Simulation summary

crystal & symmetry & case & method & remark & result \\
\hline
BaB$_5$C$_2$N$_2$H$_3$ & Cm & - & HSE06 hybrid DFT & - & calculated electronic band gap 2.86 eV \\
InYBa$_2$O$_5$ & Ima2 & ion: O, by: vacancy, directions: 3 & r²SCAN (on a learned potential's structures, which DFT didn't relax again where its forces were small, with any size correction from that potential's own relaxations) & here with no correction for the supercell's size & 3D O vacancy migration barrier 1.00 eV \\
AgMgAlS3 & Cc & - & r²SCAN+rVV10 & - & formation energy per atom -1.13 eV/atom \\
Nb$_6$Ta$_3$CuBa$_6$K$_2$O$_{30}$ & P2/m & - & r2SCAN meta-GGA & - & modulus of elasticity in shear 50 GPa; Young's modulus 125 GPa \\
(10$\bar{1}$0) willemite-type Zn$_2$GeO$_4$ surface & - & - & r2SCAN meta-GGA & - & surface energy σ 1.12 J m-2 \\
(101) PdSr$_2$O$_3$ surface & Pmm2 & - & r²SCAN+rVV10 & - & surface energy σ 1.18 J m-2 \\
Hf$_2$PbBa$_2$O$_7$ & P4/nmm & - & r2SCAN meta-GGA & - & formation energy per atom -3.16 eV/atom \\
Zr$_{10}$Te$_{11}$ & R3m & - & r2SCAN meta-GGA & - & magnetization M 0.00 Bohr magnetons per atom \\